Computed values

reduced-density amorphous InGaZnO₄ (ρ = 5.24 g cm⁻³), O atom (bonded to 1 In and 2 Ga at 1.84 to 2.13 Å), melt-quench model no. 3, without defects by r2SCAN with semicore states (remark: such values missed their lab check; a learned potential made the glass) => quadrupole coupling C_Q of ¹⁷O 4.80 MHz
TiSi₂ [Fddd], vacancy-mediated migration of Mo, Ti sublattice, paired with V_Ti, lattice parameters a < b < c, rich limits at the elemental references or the onset of spontaneous vacancy formation, other compounds not considered by r2SCAN (remark: this method missed its lab check; diffusion in real samples may be far faster) => activation energy of diffusion with equilibrium vacancies (Ti-rich) 9.28 eV, activation energy of diffusion with equilibrium vacancies (Si-rich) 7.69 eV